According to r²SCAN, tetragonal RbNa3O2 (P4/nmm, No. 129) (metal: Na) has a reductive stability limit versus sodium metal of 0.47 V, a theoretical Na capacity of the first reduction plateau of 80 mAh/g, an anodic limit vs. Na of 1.39 V and a first-step Na extraction capacity of 144 mAh/g.
At the r²SCAN level, monoclinic Na2(N3)F (C2/m, No. 12) (metal: Na) shows a reductive stability limit versus sodium metal of 0.24 V, a theoretical Na capacity of the first reduction plateau of 125 mAh/g, an anodic limit vs. Na of 0.52 V and a first-step Na extraction capacity of 250 mAh/g.
According to r²SCAN, NaBiO2 (C2/c) (metal: Na) has a reductive stability limit versus sodium metal of 1.38 V, a theoretical Na capacity of the first reduction plateau of 102 mAh/g, an anodic limit vs. Na of 2.21 V and a first-step Na extraction capacity of 20 mAh/g.
At the r²SCAN level, orthorhombic Na5InO4 (Pmmn, No. 59) (metal: Na) shows a reductive stability limit versus sodium metal of 0.33 V, a theoretical Na capacity of the first reduction plateau of 182 mAh/g, an anodic limit vs. Na of 1.68 V and a first-step Na extraction capacity of 182 mAh/g.